Computed values

| crystal | space group | system | theory | remark | result |
|---|---|---|---|---|---|
| orthorhombic HfNiP | Pnma, no. 62 | (010) slab, 5.5 Å film | SevenNet-0 (machine-learned potential) | - | E_surf 1.6 J/m2 |
| orthorhombic Pd₅Au₂Ag | Pbam, no. 55 | neutral Pd-site vacancy (V_Pd) (site 3 of 3), 32-atom cell | r2SCAN | - | mean outward relaxation of the nearest neighbours around the defect -0.032 Å; maximum atomic displacement in the host lattice 0.090 Å |
| orthorhombic MgPt₄Ni₃Pd | Fmm2, no. 42 | - | MACE-MPA-0 (machine-learned potential) | - | Hill shear modulus 73.82 GPa; VRH Young's modulus 195.0 GPa; ω_max(Γ) of the simulation cell 324.8 cm⁻¹; ΔH_mix relative to MgPt₄Pd₄ (I4/mmm) and MgPt₄Ni₄ (I4/mmm) 4.233 meV/atom; Poisson's ratio (Hill) 0.321; longitudinal sound speed in the polycrystalline material 4.446 km s⁻¹ |
| trigonal Cd₅Zn₃S₃Se₅ | P3m1, no. 156 | - | LDA | - | calculated largest Eg near the Fermi energy 0.282 eV; calculated highest occupied to lowest unoccupied eigenvalue gap 0.282 eV |
| trigonal BeTlSbCl₆ | P3, no. 143 | - | r2SCAN+rVV10 | - | volume 27 Å^3/atom |
| trigonal Li₂ZrF₆ (dilithium hexafluorozirconate) | P3̄1m, no. 162 | (101̄0) slab, 12.9 Å film | r2SCAN | - | calculated band gap Eg 7.4 eV |
| tetragonal TiRh₂Al | I4/mmm, no. 139 | (100) slab, 8.2 Å film | mBEEF | doubtful: it includes the strain energy of another functional's geometry | E_surf 2.4 J/m2 |
| trigonal MnTe₂ (manganese ditelluride) | P3̄m1, no. 164 | free-standing 2D crystal, 3 layers | rVV10 | - | cleavage energy 0.5 J/m2 |